Computed values

1. film of orthorhombic yttrium orthoferrite (001) on cubic ceria (110), fit 2: r2SCAN+rVV10 with HSE06 band edges valence-band offset (YFeO3 minus CeO2) 1.04 eV, conduction-band offset (YFeO3 minus CeO2) 1.19 eV
2. film of tetragonal zinc gallium telluride (100) on tetragonal PZT 50/50 (110) [perovskite (100)]: r2SCAN+rVV10 with HSE06 band edges valence-band offset (ZnGa2Te4 minus Pb2ZrTiO6) 0.121 eV